Ru(0001) (clean surface), Cl atom (bonded to 3 Ru of the surface) of adsorbed atomic Cl, coverage 0.99 per nm² by r²SCAN+rVV10 -> shortest bond length Cl-Ru (to the surface) 2.47 Å, longest bond length Cl-Ru (to the surface) 2.48 Å, height above the adsorbate-free surface's top heavy atom 1.9 Å